Simulation summary

When a Zn atom (bonded to 4 O; 3.70 Å from the defect) at interstitial H (charge -1; as a hydroxyl; nearest metals Zn at 2.4 Å, Zn at 2.5 Å, Zn at 2.6 Å, Ga at 2.6 Å and Zn at 3.0 Å) in amorphous InGaZnO_x (In/Ga/Zn molar ratio 1/3/6) is calculated with LAK on r2SCAN geometries (remark: such values missed their lab check; a learned potential made the glass; metals trap two of the electrons, and in HSE06 such forms are almost never as stable as charge +1; includes a lasting rearrangement of the glass), the quadrupole coupling C_Q of ⁶⁷Zn is -14.2 MHz.
We ran DFT-r2SCAN on a Zn atom (bonded to 4 O; 3.21 Å from the defect) at interstitial H (charge -1; as H on metal; nearest metals Zn at 1.7 Å, In at 2.0 Å, Ga at 2.4 Å, Zn at 3.0 Å and Ga at 3.1 Å) in amorphous InGaZnO4 quenched at 3 K/ps (remark: such values missed their lab check; a learned potential made the glass; usually not the lowest form at this charge) and found that its quadrupole coupling C_Q of ⁶⁷Zn is 12.4 MHz and its field-gradient asymmetry η is 0.59.